[r2SCAN] K2HgSiSSe3 (Cm): formation energy per atom = -0.87 eV/atom
[r²SCAN+rVV10] In1 Y2 Zn2 (P4/mbm, no. 127): formation energy per atom = -0.54 eV/atom
[WC] As3 Cd2 Cs1 Mg2 (Pmmm, no. 47): formation energy per atom = -0.47 eV/atom
[HSE06] Ge1 Ir4 Si3 Zr4 (Pm, no. 6): formation energy per atom = -1.24 eV/atom
[SOGGA] Cu2 Mg4 O1 S5 (C2/m, no. 12) (remark: doubtful: it includes the strain energy of another functional's geometry): formation energy per atom = -0.93 eV/atom
[BEEF-vdW] N1 Sc6 Sn2 (P-3m1, no. 164): formation energy per atom = -0.80 eV/atom
[r2SCAN] Co1 Cu1 Ir1 Ti1 (P4222, no. 93): formation energy per atom = -0.31 eV/atom
[PBEsol] Sc2SbS (R-3m): formation energy per atom = -1.45 eV/atom
[rev-vdW-DF2] Hf1 Sn1 Te6 Zr1 (P3m1, no. 156): formation energy per atom = -0.61 eV/atom
[PBEsol] Au4 Ca2 Ga1 Zn3 (P-4m2, no. 115): formation energy per atom = -0.49 eV/atom
[r2SCAN] Ga2Al2NP3 (Cm): formation energy per atom = -0.63 eV/atom
[MACE-MPA-0 (machine-learned potential)] TiVPtS6 (Cm) (remark: doubtful: it includes the strain energy of another functional's geometry): formation energy per atom = -0.76 eV/atom
[optPBE-vdW] Mo1 Ru4 V5 (P4/mmm, no. 123): formation energy per atom = -0.24 eV/atom
[PBEsol] SrPtGe3 (I4mm): formation energy per atom = -0.67 eV/atom
[r2SCAN] W2Co3Cu (R-3m): formation energy per atom = 0.13 eV/atom
[LDA] Ag1 O2 Tl1 (R-3m, no. 166): formation energy per atom = -0.67 eV/atom